Simulation summary

- NiHfF6 (Fm-3m): DFT (PBEsol) maximum spin magnetic moment on a single atom 1.746 Bohr magnetons